DFT results

LDA predicts that Ti6Al2InN3 (C2/m, monoclinic) (remark: doubtful: it includes the strain energy of another functional's geometry) has a ΔH_f of -1.33 eV/atom.

r2SCAN gives SrCuIrGe2 (I-4m2, tetragonal) a ΔH_f of -0.48 eV/atom.